Simulation summary

## ferroelectric orthorhombic hafnia, Sc on the Hf site next to Si on the Hf site, lowest-energy structure taken separately for each charge
DD-r²SCAN results
remark: the supercell may bias an open shell's anisotropy; not checked against measurements
strain derivative of the defect formation energy, dE_f/dε, for biaxial tension in the (001) plane, q = -2, EF at the VBM: -100 meV/%
slope of defect formation energy vs. tensile strain, uniaxial stress along [100], charge -2, Fermi level at the valence band edge: 13 meV/%

## monoclinic gallium(III) oxide, Cd on the Ga site, lowest-energy structure taken separately for each charge
DD-r²SCAN results
remark: the supercell may bias an open shell's anisotropy; not checked against measurements
formation energy sensitivity to equibiaxial tensile strain in the (001) plane for the defect with charge 0, ∂E_form/∂ε: -196 meV/%
slope of defect formation energy vs. axial tensile strain, uniaxial stress in the [100] direction, q = 0: -40 meV/%

## α-aluminum oxide (space group R-3c, No. 167), Tc on the Al site, lowest-energy structure taken separately for each charge
r2SCAN results
remark: the supercell may bias an open shell's anisotropy; not checked against measurements
formation energy sensitivity to equibiaxial tensile strain in the (001) plane for the defect with charge 0, ∂E_form/∂ε: -197 meV/%
minimum ∂E_form/∂ε over orientations, uniaxial tension along [100] with lateral relaxation, charge state 0: -78 meV/%
strain sensitivity of the defect formation energy under [100] uniaxial tensile stress, signed maximum over orientations (q = 0): -60 meV/%

## low quartz (silica), Mg on the Si site next to interstitial Na, lowest-energy structure taken separately for each charge
HSEsol results
remark: the supercell may bias an open shell's anisotropy; depends on the cell's size; not checked against measurements
formation energy sensitivity to equibiaxial tensile strain in the (001) plane for the defect with charge 0, ∂E_form/∂ε: -161 meV/%
minimum ∂E_form/∂ε over orientations, uniaxial tension along [100] with lateral relaxation, charge state 0: -125 meV/%
strain sensitivity of the defect formation energy under [100] uniaxial tensile stress, signed maximum over orientations (q = 0): -31 meV/%